{"formula": "polar dissociation of an isolated TaF2Cl3 molecule to TaF2Cl2⁺ and Cl⁻ by electron impact", "xc": "r2SCAN-D4//ωB97X-D3(BJ)", "remark": "not checked against measurements", "thermochemical threshold energy at 0 K [eV]": 7.84}
{"formula": "tetragonal polymorph of Hf0.5Zr0.5O2 (P42/nmc) with silicon replacing 6.25% of the host cations", "case": "clamped to the polar phase's (001) plane at -1% biaxial strain, in its own lowest orientation, one quasi-random Hf15Zr15Si2O64 cell", "xc": "r2SCAN+rVV10", "remark": "the tetragonal cell is distorted, and is tetragonal only on average", "effective coordination number of O": 3.0, "mean bond length of O [Å]": 2.066}
{"formula": "reaction intermediate of YCl3 + BH3 → YHCl2 + BH2Cl (ligand exchange, gas phase)", "case": "singlet, with both the old and the new bonds", "xc": "ωB97X-D3(BJ)", "entropy at 298 K and 1 bar relative to the separated reactants [J/(mol K)]": -142.2, "Y-B distance (additional bond between the two reactants) [Å]": 2.53, "Y-B Mayer bond order (additional bond between the two reactants)": 0.28, "Y-H distance (additional bond between the two reactants) [Å]": 2.32, "Y-H Mayer bond order (additional bond between the two reactants)": 0.18, "total Hirshfeld charge on the first reactant's atoms [e]": 0.15}
{"formula": "amorphous HfO2", "case": "one Kr atom, at one cell's lowest site, centred 0.35 Å from the nearest atom of the undisturbed glass, closest contact Kr to O 2.79 Å", "xc": "r2SCAN on r2SCAN+rVV10 geometries", "remark": "not checked against measurements; a learned potential made the glass; bonds of the glass change", "solution energy (from the free gas, negative if bound) [eV]": 2.98}
{"formula": "oxygen vacancy close to the interface between amorphous Al2O3 and (-201) β-Ga2O3", "case": "6.0 Å into the β-Ga2O3 from interface 1, total charge +1, reaction: H in the O vacancy → the vacancy + H on a nearby anion", "xc": "HSE06 + transition-state theory with a kT/h prefactor", "remark": "one path at one site in one model; not checked against measurements", "log10 of the zero-point-corrected forward rate per second (at 125 °C)": -9.6, "log10 of the zero-point-corrected forward rate per second (at 400 °C)": -0.2, "log10 of the zero-point-corrected reverse rate per second (at 125 °C)": 5.5, "log10 of the zero-point-corrected reverse rate per second (at 400 °C)": 8.8}
{"formula": "surface reaction Al(CH3CH(CH2)CH3)3Cl(ads) + Ir(CO)3(ads) → Al(CH3CH(CH2)CH3)2Cl(ads) + Ir(CH3CH(CH2)CH3)(CO)3(ads) on IrAl(110) with Al/Ir termination", "xc": "harmonic transition-state theory on RPBE//rev-vdW-DF2", "remark": "a bond is so stretched that an adsorbate may be little more than its pieces; the barrier may be far too high, as the path may not begin at the reactant's lowest pose; the path may not begin at the reactant's pose", "log10 of the forward rate constant in s⁻¹ (200 °C, per site at unit coverages)": -3.8, "log10 of the forward rate constant in s⁻¹ (300 °C, per site at unit coverages)": -1.1, "log10 of the forward rate constant in s⁻¹ (400 °C, per site at unit coverages)": 0.8}
{"formula": "amorphous In-Ga-Zn oxide (In:Ga:Zn = 4:1:1)", "case": "In atom (bonded to 5 O; to 6 O without the defect; 4.00 Å from the defect) at an O vacancy (charge +2; the missing O was bonded to 2 In and 1 Ga; nearest metals In at 2.1 Å, In at 2.2 Å, Ga at 2.2 Å, In at 3.2 Å and In at 3.9 Å)", "xc": "LAK on r2SCAN geometries", "remark": "such values missed their lab check, which had only other elements; a learned potential made the glass", "quadrupole coupling C_Q of ¹¹⁵In [MHz]": 151}
{"formula": "overall reaction MoCl5(g) + (5/2) H2O(g) = Mo(s) + (5/4) O2(g) + 5 HCl(g)", "xc": "ωB97M(2) with measured sublimation enthalpies", "remark": "the same calculation in ωB97M-V missed its lab check", "reaction enthalpy at 298 K [eV]": 5.49}